Compound; Symmetry; System; Functional; Result
Ti-Mo compound Ti₃Mo₅; C2/m, monoclinic; -; DFT (PBEsol); bulk elastic modulus 210 GPa
KCNSe; P21/c; (010) surface, 7.5 Å film; PET-MAD-S 1.6 (machine-learned potential); surface energy per unit area 0.14 J m⁻²
Mg-La-Pd-Ag compound MgLaPdAg; R3m, rhombohedral; (112̄0)-oriented surface, 9.3-Å-thick slab; optB88-vdW; workfunction 3.72 eV
Sn₂ZrSSe₅; Cm, monoclinic; free-standing 2D crystal, 1 layer thick; rVV10; formation energy from the elements -0.55 eV/atom